First-principles data

DFT (PBEsol) predicts that Al₂Ga₃PAs₄ (R3m, rhombohedral) (-2.4% uniaxial strain along [11-20], other dimensions held) (remark: without LO-TO splitting) has a top optical phonon of 386 cm-1.